DFT results

## Ta2VN3 (P-6, #174)
PET-OMAD-S (machine-learned potential) results
cell volume per atom: 10.5 A^3/atom

## ThNi2Ge2 (I4/mmm, #139)
AM05 results
cell volume per atom: 16.4 A^3/atom

## SnSSe (Cm, #8)
PBE+D3(BJ) results
a-axis length: 24.54 angstrom
unit-cell parameter b: 3.756 angstrom
length of lattice vector c: 6.496 angstrom
crystallographic density D_x: 5.285 g cm⁻³
average distance from each atom to its closest neighbor: 2.636 angstrom
conventional unit cell angle β: 105.3 deg

## KInBr2 (P-3m1, #164)
r²SCAN results
enthalpy of formation: -1.42 eV atom⁻¹

## SrPbS3 (R3m)
GGA-PBE results
N(E) within ~0.2 eV of E_F: 0.273 states/eV per atom

## Ba2SrMn5 (Ama2, #40)
GGA-PBE results
a-axis length: 13.11 angstrom
unit-cell parameter b: 10.58 angstrom
length of lattice vector c: 6.043 angstrom

## In6PAs4Sb (P3m1, #156), -1.2% uniaxial strain parallel to [0001]
GFN1-xTB (tight binding) results
strain energy E_s: 0.775 meV per atom
axial stress under uniaxial loading (tensile positive): -0.682 GPa

## ordered Sc0.5In0.5N (P4/mmm, #123)
GW (G₀W₀@PBE) results
calculated bandgap: 1.02 eV

## LiMg6MnO8 (P4/mmm, #123), (100) plane strained biaxially by +2%
rev-vdW-DF2 results
magnetic moment per atom: 0.25 μ_B/atom

## NbSiC2 (P6_3mc, #186), -0.8% uniaxial strain parallel to [11-20]
GGA-PBE results
a-axis length: 3.221 angstrom
length of lattice vector c: 11.08 angstrom
crystallographic density D_x: 4.862 g cm⁻³
average distance from each atom to its closest neighbor: 1.962 angstrom
minimum first-shell distance around Si: 1.921 angstrom
longest Si bond length in the first coordination shell: 1.958 angstrom

## TiCoNiAl (P4mm, #99)
r²SCAN results
remark: doubtful: it includes the strain energy of another functional's geometry
enthalpy of formation: -0.54 eV atom⁻¹

## VReS4, free-standing 2D crystal, ε_biax = -1% in plane
r²SCAN results
average distance from each atom to its closest neighbor: 2.338 angstrom
vertical height h between the lowest and highest atoms: 3.057 angstrom
minimum first-shell distance around V: 2.330 angstrom
longest V bond length in the first coordination shell: 2.339 angstrom